DFT results

HfO2(-111) (monoclinic, hydroxylated, 2.3 terminal OH nm⁻² + 2.3 bridging OH nm⁻²), surface Hf atom (bonded to 6 O, and to Si of the adsorbate; 1.5 Å below the adsorbate-free surface's top heavy atom) beside intact adsorbed SiH2, areal coverage of 0.76 per square nanometer
functional: HSE06 ΔSCF on r²SCAN+rVV10 geometries
remark: its lab check passed, but had no case like this; its calibration, in a metal, may not carry over; less sure for a transition metal in a compound
core-level Hf 4f7/2 binding energy (from the vacuum level of the adsorbate-free surface, calibrated to one measured line): 20.90 eV